Simulation summary

- NaLaHf2O6 (P4/mmm): r2SCAN electron effective mass m* 0.84 m0
- Cd2SSe (I212121), -2% biaxial strain parallel to (001): LDA electron effective mass m* 0.06 m0
- Sb2AlFeO6 (Pmm2): PBE (remark: not the ground state; doubtful) electron effective mass m* 2.02 m0
- CdZnSnO4 (Imma): PBEsol electron effective mass m* 0.18 m0
- GaAl2BN4 (Pmm2), pressure: 4 GPa: optB88-vdW electron effective mass m* 0.34 m0
- CsTlTiF6 (P3m1): PBEsol (remark: doubtful) electron effective mass m* 6.97 m0
- defect chalcopyrite ZnGa2Se4, +1% biaxial strain parallel to (001): LDA electron effective mass m* 0.12 m0
- ZnIn2Se4 (Aem2), +2.4% biaxial strain parallel to (001): PBEsol electron effective mass m* 0.10 m0
- 21R-SiC (R3m), +0.75% strain applied along the [0001] axis: PBEsol electron effective mass m* 0.51 m0; vs observed: unstrained SiC (phase not stated): electron mass = 0.6 m_e (mean value)
- WMoSe4, sheet, +0.5% biaxial strain in its plane: GLLB-SC electron effective mass m* 0.43 m0
- In3GaP4 (R3m): PBEsol electron effective mass m* 0.06 m0
- Sr2HfZrO6 (Fm-3m): PBE electron effective mass m* 0.50 m0
- matlockite (PbFCl), -3% biaxial strain parallel to (001): WC electron effective mass m* 0.47 m0
- ZnS (P63mc), -1.6% biaxial strain parallel to (0001): r2SCAN electron effective mass m* 0.20 m0; vs observed: unstrained ZnS (phase not stated): electron mass = 0.27 m_e
- Mo4SSe7 (P3m1), +2% biaxial (0001) strain at constant perpendicular cell length: rev-vdW-DF2 electron effective mass m* 0.67 m0
- ScTaO4 (P-4m2), pressure: 10 GPa: LAK (remark: doubtful) electron effective mass m* 0.72 m0